First-principles data

At the hybrid DFT (HSE06) level, a neutral H interstitial in Sc8As3Te4S [R-3m] (32-atom cell) shows a mean density of states in a window of roughly ±0.4 eV centred on E$_{F}$ of 0.335 states/eV per atom.
At the PBEsol+DMFT level, a neutral vacant Cr site in CrPt$_{2}$Pd [No. 123] (32-atom cell) shows a highest long-lived on-site d-electron moment in the paramagnetic (PM) phase of 3.700 Bohr magnetons and a maximum short-time (τ = 0) d-shell moment of 3.903 Bohr magnetons.
According to DFT-PBEsol, Cu on the Zn site in ZnIn$_{3}$AsTe$_{4}$ [No. 1] (1 in 4) has a ΔE$_{sub}$ of 1.02 eV.
According to DFT (r2SCAN), the (110) facet of Sc$_{2}$HfIn$_{3}$ [No. 123] (4.5 Å film) has a calculated band gap E$_{g}$ of 0.00 eV.
At the BLYP level, the (11$\bar{2}$0) facet of SrHgO$_{2}$ [No. 166] (11.5 Å film) shows a CBM depth below vacuum of 2.15 eV.
At the SOGGA level, Mg$_{7}$Sb [No. 225] shows a mean density of states in a window of roughly ±0.4 eV centred on E$_{F}$ of 0.402 states/eV per atom.
At the r2SCAN+rVV10 level, Pb on the In site (site 2 of 2) in In$_{2}$Al$_{2}$BAs$_{5}$ [No. 160] (1 in 8) shows a calculated energy of the lowest unoccupied state relative to the highest occupied state of 0.000 eV.
At the DFT-PBEsol level, the (001) facet of In$_{2}$SnO$_{5}$ [No. 63] (10.5 Å film) shows a specific surface energy of 1.08 J m-2.
At the hybrid DFT (HSE06) level, Nb$_{2}$MnFe$_{2}$Al [No. 63] (remark: doubtful) shows an energy of mixing ΔE$_{mix}$ (reference states: Nb$_{2}$Mn$_{3}$Al and Nb$_{2}$Fe$_{3}$Al, both in space group P63/mmc) of 40.01 meV atom⁻¹.
At the DFT (r2SCAN) level, Sc5Ti3As8 [Cm] shows a ΔE$_{f}$ of -1.34 eV/atom.
According to hybrid DFT (HSE06), Sn on the Bi site in AuBiOS [No. 67] (1 in 8) has a mean density of states in a window of roughly ±0.4 eV centred on E$_{F}$ of 0.108 states/eV per atom.
According to GAM, BaNiGa$_{3}$ [No. 107] (remark: doubtful: it includes the strain energy of another functional's geometry) has a ΔE$_{f}$ of -0.21 eV/atom.
At the MACE-MPA-0 (machine-learned potential) level, K2AuAgO4 [Amm2] (remark: without LO-TO splitting) shows a top zone-centre optical mode of 557 cm^-1.
At the r2SCAN+D3(BJ)-ATM level, CaPd$_{2}$Zn$_{2}$ [No. 139] shows a mean density of states in a window of roughly ±0.2 eV centred on E$_{F}$ of 0.318 states/eV per atom.
According to hybrid DFT (HSE06), S substituting for N (site 2 of 2) in TaWN [P31m] (1 in 9) has a ΔE$_{sub}$ of 3.49 eV.
At the DFT-PBEsol level, Zr on the Cu site in wurtzite-stannite Cu$_{2}$CdSiS$_{4}$ (25% Zr) (remark: doubtful) shows a net magnetic moment of the simulation cell (spin only) of 0.159 Bohr magnetons and a largest atomic spin magnetic moment of 0.051 Bohr magnetons.
According to LC-ωPBE, a neutral vacant Zn site in Mg$_{3}$Cd$_{3}$Zn$_{2}$O$_{8}$ [No. 38] (32-atom cell) (remark: doubtful: the run may have ended in a false, metastable or unconverged electronic or spin state) has a calculated largest energy gap near the Fermi level of 1.914 eV, a calculated energy of the lowest unoccupied state relative to the highest occupied state of 0.000 eV and a largest atomic spin magnetic moment of 0.362 Bohr magnetons.
At the DFT (r2SCAN) level, the (001) facet of La$_{3}$Pt$_{4}$Ge$_{2}$ [No. 12] (16.5 Å film) shows a specific surface energy of 0.89 J m-2.
At the r2SCAN+SOC level, a neutral vacant Sn site in ZnSn$_{2}$ [No. 225] (24-atom cell) (remark: doubtful) shows a mean density of states in a window of roughly ±0.4 eV centred on E$_{F}$ of 0.402 states/eV per atom.
According to HSE03, the (100) facet of CsK$_{2}$AsO$_{4}$ [No. 121] (15.9 Å film) (remark: doubtful: it includes the strain energy of another functional's geometry) has a specific surface energy of 0.32 J m-2.
According to DFT-PBEsol, Y2SiGeO7 [P43] has a transverse wave speed c$_{T}$ in a polycrystalline solid of 3.589 km s⁻¹ and a Θ$_{D}$ (elastic) of 515.2 K.
According to HSE12s, the (11$\bar{2}$0) facet of Zr$_{4}$SnPN$_{2}$ [No. 187] (6.7 Å film) (remark: doubtful: it includes the strain energy of another functional's geometry) has a specific surface energy of 1.81 J m-2.
According to DFT-PBEsol, Co2RhNiAgAl5 [Amm2] has a mean density of states in a window of roughly ±0.4 eV centred on E$_{F}$ of 0.423 states/eV per atom.
At the DFT-PBEsol level, a neutral Rh-on-Pt antisite defect in Rh$_{5}$Pt [No. 189] (36-atom cell) shows a mean density of states in a window of roughly ±0.4 eV centred on E$_{F}$ of 1.689 states/eV per atom.
At the PET-MAD-S 1.6 (machine-learned potential) level, Nb on the Ta site (site 1 of 2) in TaIr$_{3}$ [No. 166] (1 in 12) shows a ΔE$_{sub}$ of 0.27 eV.
According to hybrid DFT (HSE06), the (100) facet of CaAg$_{2}$GeS$_{4}$ [No. 23] (10.2 Å film) has a specific surface energy of 0.29 J m-2.
At the r2SCAN+D3(BJ) level, Zr$_{2}$AlN [No. 12] shows a mean density of states in a window of roughly ±0.4 eV centred on E$_{F}$ of 0.353 states/eV per atom.
At the hybrid DFT (HSE06) level, the (100) facet of SrMnPdAs$_{2}$ [No. 119] (6.2 Å film) shows a mean density of states in a window of roughly ±0.2 eV centred on E$_{F}$ of 0.346 states/eV per atom, a spin polarization near the Fermi level of 28.40 % and a largest atomic spin magnetic moment of 4.041 Bohr magnetons.
According to DFT (r2SCAN), a two-dimensional crystal of CoCl$_{3}$ [No. 148] (1 layer) has an ionisation energy of 7.17 eV.
According to DFT (r2SCAN), Sr2YS3 [P-3m1] has a mean density of states in a window of roughly ±0.4 eV centred on E$_{F}$ of 0.254 states/eV per atom.
At the DFT-PBEsol level, Cs on the K site in KNaRu$_{2}$O$_{6}$ [No. 15] (1 in 4) (remark: not the ground state; doubtful: two programs disagree under PBEsol) shows a net magnetic moment of the simulation cell (spin only) of 8 Bohr magnetons.
According to DFT-PBEsol, a neutral interstitial H atom in K$_{2}$CdPbO$_{4}$ [No. 10] (32-atom cell, from the pure elements) has an E$_{f}$ of -0.24 eV.